Calculated properties

transition-state theory on rev-vdW-DF2//r²SCAN+rVV10 gives the reaction O-H* + ReF6 → O-ReF5* + HF (first ligand exchange) on alpha-cristobalite SiO2 (101) surface, single silanol coverage 4.9 /nm² (surface cell area 1.63 nm²) (remark: r2SCAN+rVV10 missed its lab check on barriers) a log10 of the rate coefficient in s⁻¹ for crossing the barrier out of the adsorbed state at 300 °C of 5.5 and a log10 of the rate coefficient in s⁻¹ for crossing the barrier out of the adsorbed state at 400 °C of 6.3.